Calculated properties

1. Hf3Co4Ni2Si6 [F222], -0.5% biaxial strain in the (001) plane: GGA-PBEsol lattice constant a 5.205 Å, lattice constant b 9.571 Å, lattice constant c 15.73 Å, density 8.961 g/cm³, mean distance to the nearest neighbour 2.346 Å, shortest distance from Si to its first shell of neighbours 2.217 Å
2. TiHf₃N₄ [Pm3̄m], +1.2% uniaxial strain along [111]: GGA-PBEsol lattice constant a 4.443 Å, density 12.11 g/cm³, mean distance to the nearest neighbour 2.221 Å, shortest distance from Hf to its first shell of neighbours 2.221 Å, longest distance from Hf to its first shell of neighbours 2.221 Å, mean transverse strain -0.367 %
3. Zr₂Hf₂Se₄Te₃S, isolated sheet, +2% uniaxial strain along a shortest lattice vector: GGA-PBEsol lattice constant a 7.661 Å, lattice constant b 12.97 Å, mean distance to the nearest neighbour 2.661 Å, height between the outermost atoms 3.413 Å, shortest distance from Hf to its first shell of neighbours 2.515 Å, longest distance from Hf to its first shell of neighbours 2.914 Å
4. hexagonal LaCl₃ [P6₃/m], at 6 GPa: r²SCAN lattice constant a 7.078 Å, lattice constant c 4.344 Å, density 4.322 g/cm³, mean distance to the nearest neighbour 2.847 Å, shortest distance from Cl to its first shell of neighbours 2.847 Å, longest distance from Cl to its first shell of neighbours 2.909 Å; vs lab value: LaCl3 (P63/m) at ambient pressure: density = 3.82 g/cm³; LaCl3 (hexagonal, P63/m) at ambient pressure: a = 7.483, c = 4.364 Å
5. TiZrMg₂S₆ [R3]: GGA-PBE lattice constant a 6.356 Å, lattice constant c 17.47 Å, density 3.098 g/cm³, mean distance to the nearest neighbour 2.477 Å
6. Al₃GaMnO₇ [Cmme]: PBE+U lattice constant a 8.993 Å, lattice constant b 13.54 Å, lattice constant c 4.871 Å
7. V₂InCsO₇ [P2/c]: PBE+U lattice constant a 8.939 Å, lattice constant b 5.286 Å, lattice constant c 7.159 Å, β of the conventional cell 100.6 °
8. ZnMgO₂ [R3m]: GGA-PBE lattice constant a 3.270 Å, lattice constant c 15.91 Å, density 4.114 g/cm³, mean distance to the nearest neighbour 1.991 Å, shortest distance from Zn to another atom 2.001 Å